Formula  Symmetry  Theory  Mean atomic volume [Å³/atom]
ScIrGa  P-6m2  mBEEF  16